Computed values

Within r²SCAN+rVV10, Cs2(NO3)(N3) [P2_1] is found to have a ΔE_f of -0.74 eV atom⁻¹. Within r²SCAN, Ta2CN [P-6m2] is found to have a ΔE_f of -0.82 eV atom⁻¹. Within r²SCAN+rVV10, PbSnS2 [P21/m] is found to have a ΔE_f of -0.58 eV atom⁻¹. CuBe2BS4 [Pmn2_1] was studied in r²SCAN, where its ΔE_f equals -0.83 eV atom⁻¹.